First-principles data

| compound | system | theory | remark | one third of the trace of the 95Mo hyperfine tensor A, atom with the most spin, charge state +2 [MHz] |
|---|---|---|---|---|
| Mo on Al's site near the interface of amorphous Al2O3 on monolayer MoS2 | 2.3 Å into the amorphous Al2O3 from interface 1, at a site bonded to 4 O | HSE06+D3(BJ) | one site in one model; this method missed its lab check | 116.6 |
| molybdenum on the aluminum site near the interface of a-Al2O3 on a-InGa3Zn2O8 | layer: amorphous InGa3Zn2O8, distance from interface 1: 0.0 Å, bonded atoms: 5 O | hybrid DFT (HSE06) | one site in one model; this method missed its lab check | 80.1 |